DFT results

| formula | case | method | shortest Nb-Cu distance from the solute [Å] | Bader charge of the Nb solute [e] | Voronoi volume of the Nb solute [Å³] |
|---|---|---|---|---|---|
| niobium impurity at the CSL Σ5 (210)[001] symmetric tilt boundary in fcc copper | most energetically favourable site, 1 impurity atom per 0.86 nm² | r2SCAN | 2.54 | 1.19 | 14.2 |